Task: estimate the DFT (PBE) result for hexagonal AgAu (P63/mmc, No. 194).
Answer: density of states within about 0.4 eV of the Fermi level 0.286 states/eV per atom and highest zone-centre vibration of the computed cell 150.4 cm⁻¹

Task: estimate the r2SCAN meta-GGA result for Ge-site B (BGe) (site 2 of 2) in trigonal Ge2PbC3 (P3m1, No. 156) (1 out of 8).
Answer: density of states within about 0.4 eV of the Fermi level 0.083 states/eV per atom

Q: What does DFT (PBE) give for a (11-20)-oriented trigonal In2BPSb2 surface (P3m1, No. 156) (4.2 Å thin film)?
A: The electron affinity is 3.90 eV.

Task: estimate the r2SCAN meta-GGA result for a (11-20)-oriented CuPt-ordered GaP0.5As0.5 surface (9.8 Å thin film).
Answer: mean distance to the nearest neighbour 2.364 Å, distance between the film's outermost nuclei 8.465 Å and shortest distance between two atoms 2.315 Å

Q: What does r²SCAN+rVV10 give for a neutral Ir antisite on the Nb site (IrNb) in cubic Ta2NbIr (Fm-3m, No. 225) (vs. pure elements, 32 atoms/cell) (remark: doubtful: it includes the strain energy of another functional's geometry)?
A: The formation energy is 0.45 eV.

Task: estimate the DFT (PBEsol) result for monoclinic ordered Al1.5Ga0.5NP (Pm, No. 6).
Answer: highest zone-centre vibration of the computed cell 648.7 cm⁻¹ and energy of mixing from Ga2NP and Al2NP in the Pmn21 structure 35.74 meV/atom

Task: estimate the HSE06 hybrid DFT result for a (11-20)-oriented rhombohedral ordered AlP0.6As0.4 surface (R3m, No. 160) (3.9 Å thin film).
Answer: electron affinity 3.51 eV

Task: estimate the DFT (PBE) result for a neutral Ga vacancy defect (VGa) in hexagonal Hf5Ga3 (P63/mcm, No. 193) (32-atom cell, Ga-rich growth conditions).
Answer: formation energy 3.20 eV

Task: estimate the r2SCAN meta-GGA result for As-site Se (SeAs) (site 2 of 5) in trigonal In6PAs5 (P3m1, No. 156) (1 out of 20) (remark: doubtful).
Answer: substitution energy -0.07 eV

Task: estimate the r²SCAN+rVV10 result for N substituting for O in rutile GeO2 (P42/mnm) (1 in 16) (remark: doubtful: it includes the strain energy of another functional's geometry).
Answer: substitution energy 4.31 eV

Q: What does PBE+D3 give for the (11-20) surface of CuPt-ordered InAlP2 (R3m) (4.0 Å film)?
A: The electron affinity is 3.53 eV.

Task: estimate the DFT (PBEsol) result for Sn-site Sb (SbSn) in antiperovskite Sr3SnO (1 out of 7).
Answer: calculated gap between filled and empty levels 0.000 eV

Task: estimate the DFT-LDA result for a neutral H interstitial in α-SnO (P4/nmm) (under -0.75% of biaxial strain in the (001) plane, 32-atom cell, O-rich) (remark: doubtful: it includes the strain energy of another functional's geometry).
Answer: formation energy 0.93 eV

Q: What does DFT (PBEsol) give for a (100)-oriented RuB2-type OsB2 surface (7.2 Å thin film)?
A: The mean distance to the nearest neighbour is 1.898 Å, the distance between the film's outermost nuclei is 5.656 Å and the shortest distance between two atoms is 1.725 Å.

Task: estimate the SevenNet-l3i5 (machine-learned potential) result for a (11-20)-oriented trigonal Al3P2As surface (P3m1, No. 156) (5.9 Å thin film).
Answer: surface energy 0.86 J/m²

Q: What does DFT-LDA give for a two-dimensional (2D) nanosheet of α-ZrNI (layer count 2)?
A: The hole mass (harmonic mean over directions) is 0.271 m_e.